First-principles data

an interstitial N2 molecule in amorphous InGaZnO4 of low density (5.53 g/cm³), charge 0, as an N2 molecule, with N bonded to no metal, and N bonded to no metal by r2SCAN (remark: a learned potential made the glass) → N-N bond length 1.093 Å, highest harmonic wavenumber of the defect's atoms, with the host held 2416 cm-1, mean Bader charge of that N -0.01 e